First-principles data

## tungsten (Im-3m, #229), adsorbed atomic H on the (110) surface, H line density of one atom per 8.2 Å of ledge, unreconstructed vicinal (5 4 -1) face with ledges along [1-11] and terraces 11.6 Å across
r²SCAN+rVV10 on rescaled PBEsol geometries results
remark: this method missed its lab check
step-edge binding energy Eb (most favourable terrace site to most favourable step site, positive for attraction to the step): 0.27 eV
change in step formation energy per unit length when H moves from a terrace site to a step site: -33 meV/Å
log10 enrichment factor of the preferred step site over the preferred terrace site from dilute-limit Boltzmann statistics at 25 °C: 4.5
log10 enrichment factor of the preferred step site over the preferred terrace site from dilute-limit Boltzmann statistics at 200 °C: 2.9
log10 enrichment factor of the preferred step site over the preferred terrace site from dilute-limit Boltzmann statistics at 400 °C: 2.0

## monoclinic gallium oxide, calcium–fluorine complex (Ca_Ga–F_O), most favourable atomic arrangement for each defect charge
HSEsol results
remark: not checked against measurements
lowest principal value of the force dipole tensor at defect charge q = 0 (positive when it dilates the crystal): 12.5 eV
intermediate principal elastic dipole component, charge 0 (sign convention: positive = expansive): 14.0 eV
largest principal value of the elastic dipole tensor in charge state 0 (positive for lattice expansion): 17.4 eV

## silicon carbide (P6_3mc, #186), C vacancy at the C core of the Frank partial of vacancy type, 4H polytype, b = 1/4[0001], line direction ⟨11-20⟩, fault plane (0001), lowest-energy core found, one defect every 12.3 Å along the line
r2SCAN results
remark: this method missed its lab check in Si; may include the metastable core's own relaxation
binding energy to the dislocation (positive = attractive) for a mid-gap Fermi level, charge state 0 at the core and +2 in the bulk: 4.66 eV
defect–dislocation binding energy for q = +2, positive for attraction: 3.18 eV
defect–dislocation binding energy for q = +1, positive for attraction: 4.11 eV
defect–dislocation binding energy for q = 0, positive for attraction: 4.68 eV

## the aqueous cleavage of the Si-Si bond of SiH2(OH)-Si(SiH3)2GeH3 (a cluster model of SiGe) by HF2⁻, 3 further explicit waters, etchant at 1 mol/L, associative path
ωB97M-V/C-PCM//B3LYP-D4 results
remark: this method missed its lab check
Gibbs free energy of the first intermediate (adduct) relative to the separated reactants at 25 °C: 33.5 kJ/mol
Gibbs free energy of the second intermediate (bond cleaved, new group on the central atom) relative to the separated reactants at 25 °C: 13.3 kJ/mol
Gibbs free energy change at 25 °C from the isolated reactants to the third transition state (transfer of hydrogen): 31.2 kJ/mol

## an extra Ni atom in amorphous SrTiO3, mean over cells' lowest sites
HSE06 on r²SCAN geometries results
remark: not checked against measurements; a learned potential made the glass
(3+/2+) defect level above the top of the valence band: 0.83 eV
(2+/1+) defect level above the top of the valence band: 3.08 eV
(1+/0) defect level above the top of the valence band: 4.06 eV

## BaTiO3 (perovskite, 8 f.u. cell, 1 Ce in place of Ti), unstressed R3m structure, pseudo-cubic axes ordered a ≤ b ≤ c
PBEsol results
remark: not checked against measurements; the cell is polar, so this may be a frozen ferroelectric's response; includes local shifts around the defects
ionic polarization P_ion (nominal charges): 26.5 μC/cm2

## the reaction CH3CH(CH3)OH* → CH3C(CH3)OH* + H* on Ru(0001) precovered with 1.9 (Cp) per nm², 1.59 nm² cell
rev-vdW-DF2 results
remark: this method missed its lab check on clean surfaces' barriers; the clean surface's cell may differ in width
transition-state destabilisation relative to the clean surface, both energies referenced to the gas (positive = less stable): 0.35 eV

## gaseous Si(OMe)4, name: tetramethoxysilane
G0W0@ωB97X-D3(BJ)//ωB97X-D3(BJ) results
remark: not checked against measurements
binding energy of occupied level 13, counted from the highest, with levels of like energy grouped: 22.4 eV
binding energy of occupied level 14, counted from the highest, with levels of like energy grouped: 23.0 eV
binding energy of occupied level 15, counted from the highest, with levels of like energy grouped: 31.0 eV
binding energy of occupied level 16, counted from the highest, with levels of like energy grouped: 32.0 eV

## N,N'-dimethylacetamidinate detachment from adsorbed Al(Me-amd)I2 on aluminum-terminated NiAl(100), leaving AlI2* and Me-amd*, Me-amd: N,N'-dimethylacetamidinate
harmonic transition-state theory on rev-vdW-DF2 results
remark: this method missed its lab check on barriers; an adsorbate has partly split; the surface itself rearranges; only an estimate, as no saddle converged; further bonds break past the saddle
log10(k_rev/s⁻¹) at 300 °C, per site at unit coverages: 3.4

## monoclinic ZrO2 (P21/c), Cl on O's site next to Hf on Zr's site, charge 0, spin 1/2, on the O site with 3 Zr at a mean 2.09 Å, about C1 symmetry, nucleus: Hf with 6 O at 2.03 to 2.34 Å and 1 Cl at 2.42 Å, part of the defect, 4.63 Å from the atom with the most spin
r²SCAN on HSE06 geometries results
Voronoi spin population of the atom: 0.001 electrons

## N penetration into Ti(0001), 1.9 N nm⁻², initial state: lowest-energy site ≤ 2.15 Å deep, final state: lowest-energy site 2.15–4.3 Å deep
rev-vdW-DF2 + harmonic transition-state theory results
remark: this method missed its lab check; magnetic, but relaxed without spin
log₁₀[k(200 °C)/s⁻¹]: -3.6
log₁₀[k(300 °C)/s⁻¹]: -0.7
log₁₀[k(400 °C)/s⁻¹]: 1.4

## a free-standing (112) film of 8 cation layers cut from tetragonal (P42/nmc) HfO2, indexed on a 3.6 × 3.6 × 5.2 Å cell, at +3% biaxial strain, bare
r²SCAN+rVV10 results
remark: not checked against measurements; it may have no barrier to the lower form; only metastable
interlayer spacing between cation layers 1 and 2 (numbered from the surface, averaged over both faces): 1.335 angstrom
interlayer spacing between cation layers 2 and 3 (numbered from the surface, averaged over both faces): 1.906 angstrom
interlayer spacing between cation layers 3 and 4 (numbered from the surface, averaged over both faces): 1.699 angstrom
interlayer spacing between cation layers 4 and 5 (numbered from the surface, averaged over both faces): 1.747 angstrom

## oxygen-vacancy–fluorine complex near the interface of SiO2-capped polar Al0.25Ga0.75N, 1.0 Å into amorphous SiO2 from interface 1 (metal-polar Al0.25Ga0.75N(0001)/SiO2)
HSE06 results
remark: one site in one model; includes a wider rearrangement of the stack; not checked against measurements
F binding energy Eb (free-atom reference, EF at the Al0.25Ga0.75N VBM, positive = bound): 4.54 eV
binding energy relative to an isolated F atom with the Fermi level at midgap of Al0.25Ga0.75N (positive = bound): 6.40 eV

## GaN(10-10) whose top Ga and N atoms carry one NH2 and one H respectively, after adsorbing 2.0 HF per nm², in-plane supercell area: 0.99 nm2
r²SCAN+rVV10 results
remark: from a provisional projection
mean F-Ga ICOHP for added fluorine bonded to 1 Ga: -6.45 eV
mean F-Ga bond order (ICOBI) for added F bonded to 1 Ga: 0.58

## amorphous In-Ga-Zn-O (In:Ga:Zn = 3:2:1), O atom (bonded to 1 In, 1 Ga and 1 Zn; 3.94 Å from the defect) at an O vacancy holding one H (charge -1; as H on metal; the missing O was bonded to 1 In, 1 Ga and 1 Zn; nearest metals Zn at 1.9 Å, Ga at 1.9 Å, In at 2.2 Å, Ga at 3.2 Å and In at 3.7 Å)
r2SCAN results
remark: such values missed their lab check; a learned potential made the glass; metals trap two of the electrons, and in HSE06 such forms are almost never as stable as charge +1
electric quadrupole coupling constant C_Q of the O-17 nucleus: 4.76 MHz
EFG asymmetry parameter η: 0.65

## interstitial Zn near the interface of amorphous Al2O3 on amorphous InGa3Zn2O8, 0.7 Å into the amorphous InGa3Zn2O8 from interface 2, bonded to 4 O at charge +2, Fermi level at the VBM of amorphous InGa3Zn2O8, against hcp Zn
r2SCAN results
remark: one site in one model; includes a wider rearrangement of the stack; not checked against measurements
formation energy (q = +2): -3.40 eV

## Mn/Zn(0001) (single adatom)
r²SCAN+rVV10 results
remark: this method missed its lab check on metal adatoms; functionals disagree on its spin
adatom adsorption energy, E_ads = E(slab+atom) − E(slab) − E(atom): -1.390 eV

## elementary step CHCCCHCCHO* + O* → CHCCCHCCO* + OH* on Ir(100)
optB88-vdW//rev-vdW-DF2 results
remark: not checked against measurements
ΔEr (each adsorbed species calculated separately): -0.10 eV

## extra Si atom at an interstitial site near the SiO2/Si3N4 interface, 2.3 Å into the amorphous Si3N4 from interface 1, bonded to 2 N at charge +2, bonded to 1 N + 3 Si at charge -2, Fermi level at the VBM of amorphous Si3N4, against Si
r2SCAN results
remark: one site in one model; includes a wider rearrangement of the stack; not checked against measurements
formation energy (q = -1): 4.81 eV

## alpha-Al2O3 (R-3c), Mg on Al's site next to interstitial H, net spin 1 μB at charge -1 and 0 μB at charge -2, in a metastable form at charge -1
HSE06 results
remark: one charge is never the lowest (negative U); the pair isn't bound at some charges
mass-weighted structural difference ΔQ = (Σ mi ΔR_i²)^½ between charge states -1 and -2: 2.58 amu^½ Å
largest shift in atomic position between the relaxed -1 and -2 charge states: 0.29 angstrom

## unterminated a-InGaZnO4 slab, etch step *GaCl + *O + HCl(g) → *GaCl-Cl + *O-H (HCl splitting its H-Cl bond; once the site has reacted with 1 HCl), initial Ga coordination: O at 1.82, O at 1.85, O at 1.87, Cl at 2.14 Å, lateral cell area 1.16 nm²
RPBE//r²SCAN+rVV10 results
remark: not checked against measurements; one patch of a glass that a learned potential made; other bonds change too
relative energy of the product at the best site found (separated reactants as zero): -0.27 eV

## bare Si(100) p(2x2) slab with tilted dimers, one impact of a neutral 25 eV Xe atom, normal incidence, impact parameter 1.79 Å to a topmost Si and 0.84 Å to a second Si 1.4 Å below the top, T = 0 K
r²SCAN molecular dynamics results
remark: not checked against measurements; one trajectory, not a mean
reflected Xe kinetic energy: 2.09 eV
E_f/Ei of the scattered Xe: 8.4 %
polar emission angle of reflected xenon, measured from the target normal: 11 degrees
angle between the incoming and outgoing velocity vectors of the reflected xenon: 169 degrees

## isolated slab with 6 metal-atom layers built from bulk ferroelectric Pca21 ZrO2 in the (010) orientation, clean 2×1 slab, polar direction c, 1 V_O and 2 substitutional Y on Zr sites per 54 Å² cell, dopants in cation layer 2 (surface = 1)
PBEsol on r²SCAN+rVV10 geometries results
remark: not checked against measurements; the doped film is only metastable
E_sol (from bixbyite Y2O3, releasing m-ZrO2): -0.014 eV per Y
ΔE_vac(doped) − ΔE_vac(undoped) with ΔE_vac taken as dopant-side face minus far face: 0.28 eV

## reaction TiI4* → TiI3* + I* on Al-terminated γ-TiAl(110) precovered with 3.7 CH3CH(CH2)CH3 per nm², periodic surface cell of 1.37 square nanometres
harmonic transition-state theory on r²SCAN+rVV10//rev-vdW-DF2 results
remark: the same calculation in rev-vdW-DF2 missed its lab check on clean surfaces' barriers; the surface itself rearranges; the energy of spin polarization is rev-vdW-DF2's; an adsorbed state may be short-lived; the layer rearranges into a higher form than its reference, and a lower one may exist; may include a further rebuilding of the surface; the slab's lower magnetic state isn't used; may be too fast, as any rise to the separated fragments isn't counted; DFT didn't follow the whole path
lg(k_fwd/s⁻¹) at 200 °C: -1.7
lg(k_fwd/s⁻¹) at 300 °C: 0.6
lg(k_fwd/s⁻¹) at 400 °C: 2.2